Simulation summary

| Compound | Space group | System | Functional | avg. surface energy γ<sub>s</sub> [J/m2] | Mean direction-averaged surface stress (tensile positive) [N/m] |
|---|---|---|---|---|---|
| Zr<sub>5</sub>NiSb<sub>3</sub> (0001) surface | P6<sub>3</sub>/mcm | top layer Zr (out of Zr<sub>2</sub>Ni), then Zr<sub>3</sub>Sb<sub>3</sub> and, on the other side, top layer ZrNi (out of Zr<sub>2</sub>Ni), then Zr<sub>3</sub>Sb<sub>3</sub> | r2SCAN | 1.43 | 1.8 |